[PBEsol] RuAl in Pm-3m, randomly placed Ta atoms on Al sites, 6.1 per 100 lattice sites, or 12% of the Al sites: typical distance from Ta to the nearest Ta = 3.86 Å, typical distance from Ta to the nearest Al = 2.97 Å, typical distance from Ta to the nearest Ru = 2.59 Å, typical distance from Al to the nearest Al = 2.96 Å, typical distance from Al to the nearest Ru = 2.57 Å, typical distance from Ru to the nearest Ru = 2.96 Å